Computed values

Formula  Space group  System  Method  Remark  Result
TaVN  No. 129  -  OFR2  -  cell volume per atom 11.5 A^3/atom
LiAg2TaSe4  No. 82  -4.5% [100] uniaxial strain  HSE06  doubtful  conduction-band effective mass 0.71 mₑ